crystal & system & method & remark & result \\
\hline
Pca2_1 ZrO$_{2}$ (001) slab in vacuum (6 cation layers) & c as polar axis, F⁻ bound to the positive polar surface and F on O sites of the negative one, areal density 1 per 27 Å² each & r2SCAN+rVV10 & the same calculation in HSE06 missed its lab check; the k-mesh can miss a band edge & depth of the bulk valence band maximum below the vacuum level of the positive polar face 6.60 eV; ionisation energy from the bulk band edge (polarisation's negative face) 7.67 eV \\
isolated slab of 6 cation layers cut parallel to the (100) plane of β-Ga$_{2}$O$_{3}$ (space group C2/m) & indexed using lattice parameters 12.2, 3.0 and 5.8 Å, 2×1 simulation cell, 1 H$_{2}$O per 35 Å² added to each of the two surfaces & one-shot HSE06 on r2SCAN+rVV10 orbitals and geometries & this method missed its lab check; sensitive to the arrangement of H; the k-mesh can miss a band edge & ionization energy (IE) from the bulk VBM to the mean vacuum level of the two faces 7.39 eV \\
Pca2_1 HfO$_{2}$ (011) slab in vacuum (8 cation layers) & top and bottom surfaces each with 5 adsorbed H$_{2}$O per 37 Å² cell, polar direction c & one-shot HSE06 on r2SCAN+rVV10 orbitals and geometries & this method missed its lab check; some molecules are loosely bound and turn easily; sensitive to the arrangement of H; the k-mesh can miss a band edge & depth of the bulk valence band maximum below the vacuum level of the positive polar face 5.76 eV; ionisation energy from the bulk band edge (polarisation's negative face) 8.26 eV \\
unsupported (11$\bar{2}$0) slab of corundum-type α-Al$_{2}$O$_{3}$ (space group R$\bar{3}$c) containing 6 cation layers & planes indexed using lattice constants 4.8, 4.8, 13.0 Å, after adsorption of 4 H$_{2}$O on each face of the 36 Å² cell & one-shot HSE06 on r2SCAN+rVV10 orbitals and geometries & this method missed its lab check; some molecules are loosely bound and turn easily; sensitive to the arrangement of H; the k-mesh can miss a band edge & depth of the bulk valence band maximum below the higher of the two surface vacuum levels 7.65 eV; ionization energy (IE) from the bulk VBM to the lower of the two faces' vacuum levels 7.13 eV \\
freestanding (110)-oriented cubic fluorite CeO$_{2}$ (Fm-3m) film 8 cation layers thick & with 2 adsorbed H$_{2}$O per face in a 42 Å² surface unit cell & r2SCAN+rVV10 & not checked against measurements; sensitive to the arrangement of H; the k-mesh can miss a band edge & average ionization potential of the two surfaces 5.64 eV; depth of the conduction band minimum below the vacuum level, averaged over both faces 3.56 eV; calculated energy gap (counting any surface states) 2.07 eV \\
a free-standing (111) film of 3 cation layers cut from polar orthorhombic (Pca21) Hf0.5Zr0.5O2 & polar axis c, Hf and Zr in alternate planes, with 4 × (O replaced by 2 F) on each face per 45 Å² cell & r2SCAN+rVV10 & not checked against measurements; it may have no barrier to the lower form; only metastable; the k-mesh can miss a band edge & ionization energy (IE) of the surface toward which the polarization points 9.48 eV; ionization potential (IP) of the negative polar face 9.31 eV; electron affinity E$_{vac}$ − E$_{C}$ on the side with positive bound polarization charge 4.63 eV; E$_{vac}$ − E$_{CBM}$ at the negative polar face 4.46 eV; calculated energy gap (counting any surface states) 4.85 eV \\
brookite TiO$_{2}$(100) (Pbca, free-standing slab, 6 cation layers) & planes indexed using lattice constants 9.2, 5.4, 5.1 Å, after adsorption of 4 H$_{2}$O on each face of the 28 Å² cell & r2SCAN+rVV10 & the same calculation in HSE06 missed its lab check; some molecules are loosely bound and turn easily; sensitive to the arrangement of H; the k-mesh can miss a band edge & ionization energy (IE) from the bulk VBM to the mean vacuum level of the two faces 6.62 eV \\
6-cation-layer free-standing (0001) slab of hexagonal wurtzite AlN (P63mc) & 2×2 surface unit cell (33 Å²) with 3 each of OH⁻ and H⁺ adsorbed on the positive and negative sides, respectively & r2SCAN+rVV10 & not checked against measurements; sensitive to the arrangement of H; the k-mesh can miss a band edge & ionization energy (IE) of the surface toward which the polarization points 5.37 eV; ionization potential (IP) of the negative polar face 3.76 eV; electron affinity E$_{vac}$ − E$_{C}$ on the side with positive bound polarization charge 2.39 eV; E$_{vac}$ − E$_{CBM}$ at the negative polar face 0.78 eV; calculated energy gap (counting any surface states) 2.98 eV \\
substrate-free ZrO$_{2}$ film 6 cation layers thick, cut parallel to the (101) plane of the tetragonal P42/nmc crystal & 3.6 × 3.6 × 5.2 Å cell setting, bare surfaces, 2 Zr replaced by La in the topmost cation layer and 1 O removed from the slab per 45 Å² cell & r2SCAN+rVV10 & not checked against measurements; the k-mesh can miss a band edge & ionisation energy I for the face near the dopant sites 6.72 eV; energy from the valence band maximum to the vacuum level at the far face 7.14 eV; electron affinity χ on the dopant side 2.42 eV; depth of the conduction band minimum below the vacuum level of the far face 2.85 eV; calculated energy gap (counting any surface states) 4.30 eV \\
unsupported 6-cation-layer HfO$_{2}$ ($\bar{1}$11) slab cleaved from the monoclinic P21/c phase & 2 Hf replaced by Gd in the middle of the film, with 1 O vacancy, per 44 Å² cell, no adsorbates & r2SCAN+rVV10 & not checked against measurements; the k-mesh can miss a band edge; 4f levels left out & IP (surface with the higher vacuum level) 6.86 eV; ionization potential (IP) at the face with the lower vacuum level 6.28 eV; χ (face with higher E$_{vac}$) 3.36 eV; electron affinity of the surface with the lower vacuum level 2.79 eV; calculated energy gap (counting any surface states) 3.50 eV \\
2-cation-layer free-standing (10$\bar{1}$0) slab of hexagonal wurtzite ZnO (P63mc) & bare surfaces & one-shot HSE06 on r2SCAN+rVV10 orbitals and geometries & not checked against measurements; the film left that phase as it relaxed, and what it became depends on the search; the k-mesh can miss a band edge & average ionization potential of the two surfaces 7.00 eV; depth of the conduction band minimum below the vacuum level, averaged over both faces 3.96 eV; calculated energy gap (counting any surface states) 3.04 eV \\
substrate-free HfO$_{2}$ film 6 cation layers thick, cut parallel to the (101) plane of the tetragonal P42/nmc crystal & indexed on a 3.6 × 3.6 × 5.2 Å cell, bare, doped with 1 Ce for Hf per 45 Å² cell, dopants in the outermost cation layer & r2SCAN+rVV10 & not checked against measurements; the doped film is only metastable; the k-mesh can miss a band edge & ionisation energy I for the face near the dopant sites 6.73 eV; energy from the valence band maximum to the vacuum level at the far face 7.16 eV; electron affinity χ on the dopant side 4.81 eV; depth of the conduction band minimum below the vacuum level of the far face 5.24 eV; calculated energy gap (counting any surface states) 1.92 eV \\
free-standing (11-20) film of 8 cation layers cut from hexagonal (P-3m1) La2O3 & indices defined for lattice constants 3.9, 3.9, 6.1 Å, nothing adsorbed & one-shot HSE06 on r2SCAN+rVV10 orbitals and geometries & this method missed its lab check; the k-mesh can miss a band edge & ionization energy (IE) from the bulk VBM to the mean vacuum level of the two faces 5.08 eV \\
10-cation-layer free-standing (11$\bar{2}$0) slab of hexagonal wurtzite GaN (P63mc) & with 3 adsorbed H$_{2}$O per face in a 29 Å² surface unit cell & one-shot HSE06 on r2SCAN+rVV10 orbitals and geometries & not checked against measurements; some molecules are loosely bound and turn easily; sensitive to the arrangement of H; the k-mesh can miss a band edge & IP (surface with the higher vacuum level) 6.52 eV; ionization potential (IP) at the face with the lower vacuum level 6.42 eV; χ (face with higher E$_{vac}$) 3.01 eV; electron affinity of the surface with the lower vacuum level 2.91 eV; calculated energy gap (counting any surface states) 3.51 eV \\
substrate-free ZrO$_{2}$ film 6 cation layers thick, cut parallel to the (101) plane of the tetragonal P42/nmc crystal & indexed on a 3.6 × 3.6 × 5.2 Å cell, bare, doped with 1 Si for Zr per 45 Å² cell, dopants in the outermost cation layer & r2SCAN+rVV10 & not checked against measurements; the k-mesh can miss a band edge & ionisation energy I for the face near the dopant sites 7.47 eV; energy from the valence band maximum to the vacuum level at the far face 6.67 eV; electron affinity χ on the dopant side 3.71 eV; depth of the conduction band minimum below the vacuum level of the far face 2.90 eV; calculated energy gap (counting any surface states) 3.76 eV \\